| crystal | case | theory | remark | result |
|---|---|---|---|---|
| bare W(110) surface | reaction Hf(NEtMe)4 → C12H31HfN4* + H* (by C-H scission; Hf(NEtMe)4 = tetrakis(ethylmethylamido)hafnium) at a full inhibitor layer of trimethoxy(propyl)silane (bound by Si(nPr)(OMe)3 → SiC5H13O2* + CH2O* + ½ H2; 2.0 per nm²), less one molecule per cell,, 1.48 nm² cell | optB88-vdW//r2SCAN+rVV10 | not checked against measurements; the reference layer relaxed to a lower form | reaction energy from the separated reactants to the adsorbed products -1.57 eV |
| Ir(111) with 3.9 Br per nm² on its terrace | etch step *IrBr2 + *Br → IrBr3(g) (the Ir is an adatom, and takes Br from the terrace), 1.02 nm² cell | RPBE//r2SCAN+rVV10 | not checked against measurements; a structure isn't fully relaxed | reaction energy with the product kept adsorbed in its lowest-energy geometry found 0.29 eV |